Simulation summary

Q: What does r²SCAN give for intermetallic Na11Bi4 (#221)?
A: The net spin moment is 0.00 Bohr magnetons per atom.